- Cs3Ag3Sb2 [R-3m]: HSE06 theoretical direct gap Eg^dir 1.97 eV
- TcRb2Br6 [Fm-3m]: r²SCAN with spin-orbit coupling in second variation μ_orb of the most magnetic atom (r2SCAN) 0.011 μB